Calculated properties

Sn at the Σ9 (114)[1-10] symmetric tilt grain boundary in fcc Rh, one solute atom per 1.23 nm²
functional: GGA-PBEsol
remark: the same calculation in r2SCAN missed its lab check
segregation energy from a substitutional site in bulk Rh (negative if bound) (most stable site): -0.70 eV

Cr segregant at the Ti-terminated Rh(111)/TiN(111) coincidence interface, one solute atom per 1.00 nm², with TiN strained -0.4% and -0.4% to fit a 16:13 surface-cell match at 13.9° rotation
functional: RPBE
remark: not checked against measurements; an idealized interface, with no sites tried inside the TiN
segregation energy from a substitutional site in bulk Rh (negative if bound) (most stable site): 0.13 eV